Computed values

Crystal & Space group & Method & Width of the hyperbolic energy window [eV] & C*$_{ab}$ & L* colour parameter & a* value & b* & Minimum plasma energy over polarizations [eV] \\
\hline
CaCu5-type YCu$_{5}$ & No. 191 & r²SCAN & 0.00 & 10 & 83 & 1 & 10 & 4.91 \\